We ran r2SCAN meta-GGA on HfSn2O6 (Pbcn) and found that its incompressibility is 199 GPa.
We ran r2SCAN meta-GGA on LaPdSb2 (P4/nmm) and found that its incompressibility is 68 GPa.
We ran r2SCAN meta-GGA on Co$_4$Fe$_3$ (I4/mmm, No. 139) and found that its incompressibility is 197 GPa.
We ran r2SCAN+rVV10 on Ba$_3$MgTl (Pmc2$_1$, No. 26) and found that its incompressibility is 17 GPa.
We ran r2SCAN+rVV10 on As$_4$SiSr$_4$ (P$\bar{4}$3n, No. 218) and found that its incompressibility is 49 GPa.
We ran r2SCAN+rVV10 on CaTe$_3$Y$_2$ (P$\bar{3}$m1, No. 164) and found that its incompressibility is 57 GPa.
We ran r2SCAN+rVV10 on Ba$_{15}$FeP$_{48}$ (P1, No. 1) and found that its incompressibility is 45 GPa.
We ran r2SCAN meta-GGA on BaO$_5$Y$_2$Zn (Pnma, No. 62) and found that its incompressibility is 138 GPa.
We ran r2SCAN meta-GGA on CuF$_5$Rb$_2$ (P4/mmm, No. 123) and found that its incompressibility is 29 GPa.
When Ba$_5$Ga$_4$Se$_{10}$ (Fmm2, No. 42) is calculated with r2SCAN+rVV10, the incompressibility is 38 GPa.
We ran r2SCAN+rVV10 on AgBiP2Se6 (R-3) and found that its incompressibility is 27 GPa.
When Br$_5$InSn$_2$ (I4/mcm, No. 140) is calculated with r2SCAN+rVV10, the incompressibility is 18 GPa.
When Sr2Nb5O9 (P4/mmm) is calculated with r2SCAN meta-GGA, the incompressibility is 198 GPa.
We ran r2SCAN+rVV10 on ordered Ga$_{1.5}$Al$_{0.5}$O$_3$ (P$\bar{1}$, No. 2) and found that its incompressibility is 191 GPa.
We ran r2SCAN meta-GGA on Sr3Pd2P3 (Cmcm) and found that its incompressibility is 68 GPa.
We ran r2SCAN+rVV10 on Na14AuCd (P4/mmm) and found that its incompressibility is 11 GPa.
When Pt$_{15}$Si$_8$Zn (I$\bar{4}$m2, No. 119) is calculated with r2SCAN meta-GGA, the incompressibility is 214 GPa.
We ran r2SCAN meta-GGA on tetragonal C$_2$Y and found that its incompressibility is 120 GPa.
We ran r2SCAN meta-GGA on Ta4Mo3Rh (Pmmm) and found that its incompressibility is 245 GPa.
When GePdZr (Pnma, No. 62) is calculated with r2SCAN meta-GGA, the incompressibility is 161 GPa.
When Al$_4$Co$_2$Mn (I4/mmm, No. 139) is calculated with r2SCAN meta-GGA, the incompressibility is 129 GPa.
We ran DFT-LDA on LiPt$_7$ (Fm$\bar{3}$m, No. 225) and found that its incompressibility is 273 GPa.
We ran r2SCAN meta-GGA on TiNi6Ge (Fm-3m) and found that its incompressibility is 213 GPa.
We ran r2SCAN meta-GGA on Hf$_3$N$_2$Si (P6$_3$/mmc, No. 194) and found that its incompressibility is 214 GPa.
When Lu16Bi15AuO48 (R3) is calculated with r2SCAN meta-GGA, the incompressibility is 76 GPa.
When Ag$_2$Ga$_5$Mg$_4$ (P2/m, No. 10) is calculated with r2SCAN meta-GGA, the incompressibility is 64 GPa.
We ran r2SCAN+U on NiO$_6$TeTi (P$\bar{3}$1c, No. 163) and found that its incompressibility is 150 GPa.
We ran r2SCAN+rVV10 on NaSe$_8$Zr$_4$ (R$\bar{3}$m, No. 166) and found that its incompressibility is 30 GPa.
We ran r2SCAN+rVV10 on Ba3NiO4 (R-3c) and found that its incompressibility is 83 GPa.
We ran r2SCAN meta-GGA on Ag$_4$In (I4/m, No. 87) and found that its incompressibility is 94 GPa.
When LaMgB3O7 (Cmme) is calculated with r2SCAN meta-GGA, the incompressibility is 198 GPa.
When CoGeNb (Pnma, No. 62) is calculated with DFT (PBEsol), the incompressibility is 221 GPa.